titanium monosilicide in Cmmm, no. 65, +1.6% uniaxial strain parallel to [001]; DFT-PBE; mean atomic volume 14.7 Å³/atom